* reaction Ir(CH2CHCHCH2)(Cp)* → Ir(Cp)* + CH2CHCHCH2* on Ir(111): harmonic transition-state theory on RPBE//rev-vdW-DF2 (remark: only an estimate, as no saddle converged; the reactant is unbound in this method, so this means little) log10(k_1/s⁻¹), forward step, T = 200 °C 2.0, log10(k_1/s⁻¹), forward step, T = 300 °C 3.8, log10(k_1/s⁻¹), forward step, T = 400 °C 5.1
* aqueous conversion of [Cd(C2H7NO)(H2O)4]²⁺ (octahedral, singlet, ligand bound by 1 alcohol OH and 1 amine N, protonated at coordinated alcohol O) to [Cd(C2H7NO)(H2O)5]²⁺ (octahedral, singlet, ligand bound by 1 amine N, protonated at alcohol O), balanced by liquid water; ligand, in any protonation state: ethanolamine: ωB97M-V/SMD//B3LYP-D4 with 12 explicit outer waters and a learned potential's vibrations (remark: not checked against measurements; unsure by about 10 kJ/mol) ΔG°(25 °C) 13.0 kJ/mol
* Pb on In's site in free-standing monolayer InSe: rev-vdW-DF2 (remark: a lower bound, as the guest's own compounds aren't counted; not checked against measurements) energy of formation when neutral, indium-rich, taking lead from its fcc crystal 1.19 eV, energy of formation when neutral, selenium-rich, taking lead from its fcc crystal 0.30 eV
* underdense amorphous InGaZnO4 of density 5.53 g/cm³, Zn atom (bonded to 5 O at 1.92 to 2.23 Å), melt-quench model no. 4, without defects: LAK on r2SCAN geometries (remark: such values missed their lab check; a learned potential made the glass) QCC C_Q for Zn-67 -13.5 MHz
* gaseous Ga2(C6H12NO)2(Me)4 in the saturated vapor over solid Ga2(C6H12NO)2(Me)4 (C6H12NO has SMILES CC([O-])=NC(C)(C)C), molecular crystal, space group P-1, hypothetical packing copied from the Al analogue: r2SCAN+rVV10//rev-vdW-DF2 (remark: the same calculation in rev-vdW-DF2 missed its lab check on differences between like compounds; melting and decomposition are ignored; a free molecule has an imaginary mode) molar fraction at a saturation vapour pressure of 1 Torr 0.00032
* aqueous-phase reaction between HF and InCl2(SbH2)(H2O) forming InFCl2(H2O) and SbH3, undissociated solutes at 1 mol L⁻¹ in pure water, no explicit solvent molecules: LC-ωPBE-D3(BJ)/SMD//B3LYP-D4 (remark: checked against only a few measurements; the continuum hydrates HF too weakly) free-energy change ΔG from reactants to products at 25 °C 21.3 kJ/mol
* the reaction CHCC* → CH* + C2* on Ru(0001): harmonic transition-state theory on r2SCAN+rVV10//rev-vdW-DF2 (remark: the same calculation in rev-vdW-DF2 missed its lab check on barriers) log10(k_1/s⁻¹), forward step, T = 200 °C 2.2, log10(k_1/s⁻¹), forward step, T = 300 °C 4.0, log10(k_1/s⁻¹), forward step, T = 400 °C 5.3, common logarithm of the rate constant of the back reaction in s⁻¹ per site, at 300 °C and unit coverages 1.1
* rhombohedral calcium disilicide (space group R-3m), calcium monovacancy: PBEsol + dilute-defect thermodynamics (remark: not checked against measurements) effective E_f of the defect in stoichiometric material at low T 0.98 eV
* freestanding WSe2 monolayer with adsorbed WF6, undissociated, 0.66 molecules/nm²: r2SCAN+rVV10 (remark: the gap nearly closes, so it's sensitive to the cell and method) minimum non-bonding separation of adsorbate W from surface Se 4.39 Å, largest Δd(W-F) on adsorption 0.003 Å
* gallium mononitride, fluorine at the nitrogen position, charge +1, spin 1/2, about Cs symmetry, nucleus: Ga with 3 N at 1.90 to 1.91 Å and 1 F at 2.07 Å, 3.44 Å from the atom with the most spin, mean of 2 alike: PBEsol on HSE06 geometries (remark: this charge is never the stable one) ⁶⁹Ga nuclear quadrupole coupling eQV_zz/h 72.6 MHz, Voronoi spin population of the atom 0.038 electrons
* baddeleyite-type hafnium(IV) oxide, defect pair of an oxygen monovacancy and aluminum at the hafnium position, charge +1, on the O site with 3 Hf at 2.04 to 2.14 Å, atom: Al with 5 O at 1.83 to 2.06 Å, part of the defect: r2SCAN ΔSCF (remark: such values missed their lab check, which had only other elements) Al 2p BE shift referenced to the aluminum-on-hafnium defect with charge -1 0.43 eV, initial-state contribution to the Al 2p core-level shift relative to substitutional Al on the Hf site in charge state -1 0.42 eV, final-state contribution to the Al 2p core-level shift relative to Al on the Hf site in charge state -1 0.01 eV
* indium zinc oxide (amorphous, 2 In per 1 Zn), metal atom (of those within 4 Å) whose 1s level changes most at interstitial H (charge +1): HSE06 on r2SCAN geometries (remark: such values missed their lab check; a learned potential made the glass; some sites include a lasting rearrangement of the glass) ⁶⁷Zn QCC magnitude (C_Q), avg. of 4 sites where the metal is Zn 16.3 MHz, minimum magnitude of the ⁶⁷Zn quadrupolar coupling constant C_Q over 4 sites where that atom is Zn 12.0 MHz, maximum magnitude of the ⁶⁷Zn quadrupolar coupling constant C_Q over 4 sites where that atom is Zn 20.3 MHz, spread (1 s.d.) in the absolute value of the nuclear quadrupole coupling constant C_Q of ⁶⁷Zn among 4 sites where the atom is zinc 3.4 MHz